{"compound": "monoclinic LaVO4", "method": "G0W0 from r2SCAN", "calculated smallest vertical QP gap minus fundamental QP gap (G₀W₀ without e–h interaction) [eV]": 0.13}
{"compound": "KAuS2", "space_group": "P4/mbm", "method": "G0W0 from r2SCAN", "calculated smallest vertical QP gap minus fundamental QP gap (G₀W₀ without e–h interaction) [eV]": 0.35}
{"compound": "rhombohedral K3Au3P2", "space_group": "R-3m, no. 166", "method": "G0W0 from r2SCAN", "calculated smallest vertical QP gap minus fundamental QP gap (G₀W₀ without e–h interaction) [eV]": 0.03}
{"compound": "triclinic NaPdPCl6", "space_group": "P-1, no. 2", "method": "G0W0 from r2SCAN", "calculated smallest vertical QP gap minus fundamental QP gap (G₀W₀ without e–h interaction) [eV]": 0.04}